{"formula": "Si–Si bond cleavage by aqueous NH2O⁻ at the (100)-like SiH2-Si edge site of the H-terminated Si10 cage cluster", "case": "3 additional explicit water molecules, 1 M etchant, associative mechanism", "xc": "ωB97M-V/SMD//B3LYP-D4", "remark": "this method missed its lab check", "ΔE_elec(separated reactants → TS4, H transfer) [kJ/mol]": -6.4, "electronic energy ΔE of the product complex referenced to the free reactants [kJ/mol]": -108.7}
{"formula": "gaseous IF6", "case": "name: iodine hexafluoride", "xc": "G0W0@ωB97X-D3(BJ)//ωB97X-D3(BJ)", "remark": "not checked against measurements", "BE of occupied level 7 (levels counted from the highest, degeneracies grouped) [eV]": 20.1, "BE of occupied level 8 (levels counted from the highest, degeneracies grouped) [eV]": 20.5, "BE of occupied level 9 (levels counted from the highest, degeneracies grouped) [eV]": 26.0, "BE of occupied level 10 (levels counted from the highest, degeneracies grouped) [eV]": 37.4, "BE of occupied level 11 (levels counted from the highest, degeneracies grouped) [eV]": 38.3, "BE of occupied level 12 (levels counted from the highest, degeneracies grouped) [eV]": 39.6}
{"formula": "the intermediate in the aqueous oxidation of the Si-Si bond of SiH2(SiH3)-SiH3 (a cluster model of silicon) by HO2⁻", "case": "2 further explicit waters, etchant at 1 mol/L, multistep oxidation; at this point: with the bond whole", "xc": "ωB97M-V/SMD//B3LYP-D4", "Wiberg bond index of the Si–Si bond to the leaving group": 0.91, "IAO charge on the central Si atom [e]": 0.13, "IAO charge q(Si) of the leaving atom [e]": 0.56}
{"formula": "GaN", "case": "defect pair of Ga-site Ge and Ga-site Cd (Ge_{Ga}–Cd_{Ga}), most stable geometry for each charge state", "xc": "HSE06", "remark": "not checked against measurements", "minimum principal component of the elastic dipole tensor, charge state +1, Fermi level at the valence band maximum (positive for expansion) [eV]": 6.8, "middle eigenvalue of the elastic dipole tensor, charge state +1, EF at the valence band maximum (positive for lattice expansion) [eV]": 9.1, "maximum eigenvalue of the elastic dipole tensor Pij for q = +1 and EF = E_VBM (positive = expansive) [eV]": 12.4}
{"formula": "4H-SiC", "sg": "P63mc", "case": "Re on Si's site, 4H polytype, charge +1, spin 1, on the quasi-cubic site of Si, about C3v symmetry, nucleus: Si with 4 C at 1.87 to 1.91 Å, 3.09 Å from the atom with the most spin, mean of 3 alike", "xc": "r2SCAN on HSE06 geometries", "spin-up minus spin-down electron count in the atom's Voronoi cell [electrons]": 0.024}
{"formula": "Wulff shape of non-polar orthorhombic (Pbcn) Hf0.5Zr0.5O2", "case": "with water at a chemical potential of -1.0 eV from a free molecule's energy at 0 K, built from the faces (001), (010), (011), (100), (101), (110), (111)", "xc": "r2SCAN+rVV10", "remark": "not checked against measurements", "contribution of (101) facets to the total surface area [%]": 4}
{"formula": "zincblende ZnS", "sg": "F-43m, cubic", "case": "S on the Zn site (S_{Zn}), charge 0, atom: Zn with 4 S at 2.25 to 2.37 Å, 4.5 Å from the defect", "xc": "PBEsol ΔSCF on r2SCAN geometries", "remark": "such values missed their lab check, which had only other elements", "EB(Zn 2p) − EB(Zn 2p, perfect crystal) [eV]": -0.29}
{"formula": "beta-Ga2O3", "sg": "C2/m, monoclinic", "case": "defect pair of a Ga vacancy defect and Ga-site Mg (Vac_{Ga}–Mg_{Ga}), on a 4-coordinated Ga (⟨Ga–O⟩ = 1.84 Å) and a 6-coordinated Ga (⟨Ga–O⟩ = 2.00 Å), M = 1 μB (q = +1) and 2 μB (q = 0), metastable structure at q = +1, 0", "xc": "DD-r2SCAN + one-dimensional multiphonon theory with HSE06 coupling", "remark": "the same atoms are lower as another defect; may be a broken-symmetry spin state; one charge is never the lowest (negative U); the pair isn't bound at some charges; the host also self-traps holes; from an extrapolated curve; such values missed their lab check badly, and real capture can be far faster", "direct multiphonon hole capture cross-section at 300 K, charge state 0 [cm²]": 6.2e-16}
{"formula": "an O vacancy near the interface of Al2O3 on Si(001)", "case": "0.5 Å into the amorphous Al2O3 from interface 2, the lower (001) face of Si against Al2O3, at a site bonded to 1 Al + 1 Si", "xc": "HSE06", "remark": "one site in one model", "net spin moment of the cell at charge 0 [μ_B]": 0.00, "d_min(Si-Al) across the vacancy, q = 0 [Å]": 2.57}
{"formula": "CCC* → C2* + C* on aluminum/copper-terminated θ-CuAl2(101)", "xc": "rev-vdW-DF2", "remark": "not checked against measurements; the surface itself rearranges", "ΔE_rxn (species adsorbed separately) [eV]": 0.56}
{"formula": "free-standing (100) ZnO slab (bct, P42/mnm) comprising 6 cation layers", "case": "orientation referred to a 5.5 Å × 5.5 Å × 3.3 Å cell, 2×1 periodic cell, after adsorption of 2 H2O per 36 Å² on each face", "xc": "r2SCAN on r2SCAN+rVV10 geometries", "remark": "the same calculation in r2SCAN+rVV10 missed its lab check", "surface energy (mean of both faces, relative to the crystal and free H2O at 0 K) [J m-2]": -0.1, "E_ads per H2O on the clean slab (negative if exothermic) [eV]": -1.010}
{"formula": "β-Si3N4(0001) with respective NH2 and NH surface densities of 6.0 and 6.0 nm⁻²", "case": "reaction N-H* + Zr(OMe)4 → N-Zr(OMe)3* + MeOH (first ligand exchange), 1.50 nm² supercell", "xc": "RPBE//r2SCAN+rVV10", "remark": "r2SCAN+rVV10 missed its lab check on barriers", "activation energy from the adsorbed state [eV]": 1.06, "ΔETS (vs. separated reactants) [eV]": 1.22, "reverse barrier from the adsorbed products [eV]": 0.49}
{"formula": "gaseous Zr(vinyl)Cl3", "case": "name: trichloro(vinyl)zirconium", "xc": "binary-encounter-Bethe (BEB) theory on G0W0 levels//ωB97X-D3(BJ)", "remark": "not checked against measurements", "12 eV total electron ionisation (EI) cross-section [Å²]": 0.252, "15 eV total electron ionisation (EI) cross-section [Å²]": 2.95, "20 eV total electron ionisation (EI) cross-section [Å²]": 7.72, "30 eV total electron ionisation (EI) cross-section [Å²]": 14.0, "50 eV total electron ionisation (EI) cross-section [Å²]": 18.7, "70 eV total electron ionisation (EI) cross-section [Å²]": 19.5}
{"formula": "HfSi2", "sg": "Cmcm, orthorhombic", "case": "substitutional Hf on the Si sublattice paired with a single Si vacancy", "xc": "r²SCAN", "remark": "this method missed its lab check on diffusion in compounds; the path runs obliquely to this direction", "migration barrier along the a axis [eV]": 1.35, "sum of defect formation energy and migration barrier along a, stoichiometric crystal at 300 °C [eV]": 5.42, "migration barrier along the a axis relative to the lowest metastable state on the path [eV]": 1.22}
{"formula": "five-coordinate site of GaF3(01-12)", "case": "ligand transfer F* + AlCl(CH3)2 → CH3* + AlFCl(CH3), which hands CH3 to a top Ga atom (originally bonded to 5 F), 2.01 nm² surface cell", "xc": "HSE06-D3(BJ)//r2SCAN+rVV10", "remark": "r2SCAN+rVV10 missed its lab check on barriers; a more strongly bound state lies off this path", "overall energy barrier, desorption included (largest energy rise from any state to any later state) [eV]": 2.16}
{"formula": "unsupported 6-cation-layer (010) slab cleaved from ferroelectric o-Hf0.5Zr0.5O2 (Pca21)", "case": "polar axis c, Hf and Zr in alternate planes, 2×1 cell, bare, doped with 2 Gd for Hf and 1 O vacancy per 53 Å² cell, dopants in the outermost cation layer", "xc": "r2SCAN on r2SCAN+rVV10 geometries", "remark": "not checked against measurements", "dissolution energy of bixbyite Gd2O3 with displaced host cations forming monoclinic HfO2 [eV per Gd]": -0.096, "ΔE_vac(doped) − ΔE_vac(undoped) with ΔE_vac taken as dopant-side face minus far face [eV]": -1.78}